Computed values

formula & space group & case & functional & average nearest-neighbor outward relaxation at the defect site [angstrom] & maximum atomic displacement in the host lattice [angstrom] \\
\hline
tetragonal Pd$_3$NiSe$_4$ & P4$_2$/m & neutral missing selenium atom ($\mathrm{v_{Se}}$), periodic cell with 32 atoms & r2SCAN meta-GGA & -0.023 & 0.099 \\
L12 LaSn$_3$ & Pm$\bar{3}$m & neutral missing tin atom ($\mathrm{v_{Sn}}$), periodic cell with 32 atoms & DFT (PBEsol) & -0.037 & 0.074 \\